Computed values

* monoclinic HfO2 [P21/c, No. 14], Y_Hf-C_O associate, charge 0, spin 1/2, on the O site with 3 Hf at a mean 2.08 Å, about C1 symmetry: r²SCAN on HSE06 geometries total spin population on the C atoms 0.72 electrons, total spin population on the Hf atoms 0.07 electrons, total spin population on the O atoms 0.22 electrons, total spin population on the Y atoms 0.00 electrons
* 4H-SiC [P63mc], Si on C's site next to vanadium (V, which isn't a vacancy) on Si's site, 4H polytype, charge 0, spin 1/2, on the quasi-cubic site of C and the quasi-cubic site of Si, about C1 symmetry: r²SCAN on HSE06 geometries total spin population on the C atoms 0.03 electrons, total spin population on the Si atoms 0.07 electrons, total spin population on the V atoms 0.89 electrons
* cubic diamond (C), H_i-Mg_C associate, charge +1, spin 1, about C3v symmetry: PBEsol on HSE06 geometries total spin population on the C atoms 1.86 electrons, total spin population on the H atoms 0.04 electrons, total spin population on the Mg atoms 0.10 electrons